Crystal & Symmetry & Theory & Remark & Mean electron mass [m_e] \\
\hline
Bi2Sb2S2Te3Se & Cm & r2SCAN+D3(BJ) & doubtful & 0.20 \\
PtGeS & P2$_1$3, #198 & optB88-vdW & - & 0.34 \\
Ba$_3$Ga$_2$O$_6$ (barium gallium oxide) & I4/mmm, #139 & r2SCAN meta-GGA & - & 0.39 \\
Bi$_3$ScS$_3$Te$_3$ & Pm, #6 & HSE06+D3(BJ) & doubtful & 0.33 \\
GaAl3InBAs6 & Cm & r2SCAN meta-GGA & - & 0.13 \\
CaZnTa$_2$N$_2$O$_4$ & I$\bar{4}$2m, #121 & DFT (PBEsol) & - & 0.41 \\
ScTaN2O & Pmc21 & r2SCAN meta-GGA & - & 0.75 \\
Y$_2$SiC$_2$N$_6$ & C2/m, #12 & vdW-DF-C09 & - & 1.06 \\
Sr$_2$SnS$_3$Se & Ama2, #40 & r2SCAN meta-GGA & - & 0.44 \\
KLiTlSb (potassium lithium thallium antimonide) & R3m, #160 & AM05 & doubtful: the gap is so narrow that the bands may be inverted & 0.27 \\
CaZn$_2$Al$_2$Se$_6$ (calcium zinc aluminum selenide) & P1, #1 & DFT (PBEsol) & - & 0.21 \\
ordered Ga$_{0.8}$Al$_{0.2}$Sb & I$\bar{4}$, #82 & DFT (PBEsol) & - & 0.02 \\
ordered Cd$_{0.6}$Hg$_{0.4}$Te & R3m, #160 & HSE06 hybrid DFT & - & 0.05 \\
Ca2Br7Cl & P1 & r2SCAN+D4 & doubtful & 0.96 \\
MgAu$_2$SiSe$_4$ & Pmn2$_1$, #31 & r2SCAN meta-GGA & doubtful & 0.42 \\
HgZn$_2$S$_3$ (mercury zinc sulfide) & P6$_3$mc, #186 & r2SCAN meta-GGA & - & 0.15 \\
Cd1 S1 Se1 Te1 Zn2 & C2, No. 5 & HLE17 & - & 0.16 \\
Na$_2$LiAgAu$_2$C$_6$ & C2, #5 & HSE06 hybrid DFT & doubtful & 0.36 \\
BaZnOSe & P3m1 & r2SCAN meta-GGA & - & 0.21 \\
Sr$_3$STe$_2$ & I4/mmm, #139 & MVS & doubtful & 0.37 \\
HgP$_2$ (mercury phosphide) & Pna2$_1$, #33 & r2SCAN meta-GGA & doubtful & 0.24 \\
Ga$_2$AlAsSe$_3$ & Cm, #8 & r2SCAN meta-GGA & - & 0.13 \\
MgCdZn$_2$O$_4$ (magnesium cadmium zinc oxide) & P$\bar{4}$2m, #111 & r2SCAN meta-GGA & - & 0.22 \\
NaSr$_2$RbCl$_6$ (sodium strontium rubidium chloride) & R3, #146 & r2SCAN meta-GGA & - & 0.45 \\